Calculated properties

* CaLa5Sb6 (C2/m, No. 12): r²SCAN+rVV10 states at the Fermi level 0.41 per eV per atom
* TlZrS2Cl (P2_1/m, No. 11): HSE theoretical least direct gap 1.87 eV, theoretical band gap with spin-orbit coupling 1.86 eV, theoretical least direct gap with spin-orbit coupling 1.86 eV
* sodium tetrafluoroantimonate (P2_1/c, No. 14): r²SCAN+rVV10 elastic constant (C11) 45.0 GPa, elastic constant (C12) 8.0 GPa, elastic constant (C13) 20.9 GPa, elastic constant (C22) 38.2 GPa, elastic constant (C23) 14.8 GPa, elastic constant (C33) 46.4 GPa
* Zr2PdCu2 (P4/mbm): r²SCAN unscreened plasma energy of free electrons 3.65 eV, least unscreened plasma energy over polarisations 3.00 eV, lowest plasmon 14.59 eV, plasmonic quality −ε1/ε2 at 633 nm 0.07, sunlight absorbed by an opaque piece 45 %, daylight through a 10 nm film 33 %
* Na3Al2(PO4)2F3 (Cmc2_1, No. 36): r²SCAN distance to the next valence band 0.27 eV
* ordered YHf0.5Zr0.5P2 (P2/m, No. 10): r²SCAN absorption of a small sphere in water (400 to 700 nm) 13 μm²/μm³, absorption of a small sphere in water (700 to 1350 nm) 14 μm²/μm³
* C16H10F2O3 (P-1, No. 2): r²SCAN+rVV10 shifted to the HSE06 gap refractive index at 589 nm (at 19° from a) 1.57, refractive index at 589 nm (nearly perpendicular to the ac plane) 2.04, refractive index at 589 nm (at 30° from c) 2.27
* NaAgNpCl6 (P-31c, No. 163): r²SCAN+rVV10 net magnetic moment 0.3 μB/atom
* Ga2TeSe2 (Cc, No. 9): r²SCAN+rVV10 bulk modulus 34 GPa
* TaFe4Ga (F-43m): r²SCAN permittivity at 633 nm (ε1) -0.22, permittivity at 633 nm (ε2) 22
* La6InGe2S14 (P3, No. 143): r²SCAN field gradient Vzz (In) 1.48 ×10²¹ V/m², field gradient's asymmetry (In) 0.00, quadrupole coupling size (In) 27.6 MHz, highest NQR line (In) 4.61 MHz
* Mg3Ag2Zn3 (Pmmm): r²SCAN width of hyperbolic range 0.00 eV, mean interband ε2 from 800 to 2500 nm 43